With DFT-r2SCAN, we obtain for a dilute solid solution of antimony in cubic WSi (tungsten silicide) (P213) an enthalpy of solution of Sb of 1.64 eV, a heat of solution of antimony at its solubility limit of 1.64 eV, a change in supercell volume due to one Sb atom of 8.4 Å^3 and an enthalpy of solution at saturation relative to that from the pure element of 0.00 eV.

With DFT-r2SCAN, we obtain for a dilute solid solution of antimony in cubic PtSi2 (platinum silicide) (Fm-3m) an enthalpy of solution of Sb of 1.64 eV, a heat of solution of antimony at its solubility limit of 1.81 eV, a change in supercell volume due to one Sb atom of 13.6 Å^3 and an enthalpy of solution at saturation relative to that from the pure element of 0.18 eV.

Calculations on a dilute Sb solute in NiSi (Pmmn) with DFT-r2SCAN yield an enthalpy of solution of Sb of 2.21 eV, a heat of solution of antimony at its solubility limit of 2.21 eV, a change in supercell volume due to one Sb atom of 11.1 Å^3 and an enthalpy of solution at saturation relative to that from the pure element of 0.00 eV.